DD-PBE0 on HSE06 geometries gives a Sn substitutional adjacent to a Mg substitutional in carbon [Fd3̄m] (charge +1, spin 1/2, about Cs symmetry, nucleus: C with 4 C at 1.52 to 1.55 Å, 2.37 Å from the atom with the most spin, mean of 4 alike) a ¹³C Fermi contact term a of 7.25 MHz, a dipolar part of the ¹³C hyperfine interaction, (A∥ − A_iso)/2 of 2.44 MHz and a spin density integrated over the atom's Voronoi cell of 0.016 electrons. rev-vdW-DF2 on r²SCAN+rVV10 geometries gives one NO molecule in a-SiO₂ with OH:Si = 1:6 (Si₃₆O₇₅H₆ cell) (at one cell's bottleneck, in a ring of 7 Si and 7 O atoms, centred 2.02 Å from the nearest atom of the undisturbed glass, closest contact O to H 2.38 Å) (remark: not checked against measurements; the glass is a bond-switching model; the search can miss sites where the gas takes an electron or reacts; the top is approximate, as no saddle converged) a bottleneck energy of the easiest permeation path through the glass, relative to the permeant in vacuum of 0.85 eV and a diffusion energy barrier ΔE_diff (top of the easiest pathway through the glass, with the lowest-energy site as zero) of 1.17 eV. ωB97M(2) with measured sublimation enthalpies predicts that the reaction Ir(EtCp)(cod)(g) + 1/2 CH3OH(g) → Ir(s) + cod(g) + EtCpH(g) + 1/2 HCHO(g) (EtCpH: 1-ethylcyclopentadiene, cod: 1,5-cyclooctadiene) (remark: the same calculation in ωB97M-V missed its lab check) has a 298 K reaction enthalpy of 1.59 eV. r²SCAN molecular dynamics gives one impact of a neutral 25 eV He atom on monoclinic-phase HfO₂(1̄11) without adsorbates (incident along the normal, on a line that passes 0.80 Å from O 1.2 Å below the top and 1.59 Å from Hf 1.2 Å below the top, slab at 0 K, depths below the host's highest atom, negative above it) (remark: one trajectory, not a mean) a depth coordinate of the projectile at time 13.1 fs of 1.54 angstrom, a depth coordinate of the projectile at time 15.2 fs of 2.00 angstrom, a depth coordinate of the projectile at time 26 fs of 3.47 angstrom, a depth coordinate of the projectile at time 41.7 fs of 2.21 angstrom, a depth coordinate of the projectile at time 85.3 fs of 1.85 angstrom and a depth coordinate of the projectile at time 179.6 fs of 2.78 angstrom.